DFT results

| compound | space group | case | functional | result |
|---|---|---|---|---|
| ordered W0.4Mo0.6S1.2Se0.8 | Cm | atomically thin sheet, 2 monolayers | r2SCAN+D3(BJ) | average nearest-neighbor distance ⟨d_NN⟩ 2.432 Å; vertical height h between the lowest and highest atoms 9.819 Å; mean interlayer spacing ⟨d⟩ 6.360 Å |
| Y2RhGa3 | - | (10-10) slab, approximately 14 Å thick, indexed in the ordered unit cell, with In on the outermost Ga sites | DFT-PBEsol | average nearest-neighbor distance ⟨d_NN⟩ 2.753 Å; vertical height h between the lowest and highest atoms 13.29 Å; first-neighbor distance from a substitutional site to the film's host atoms 2.909 Å |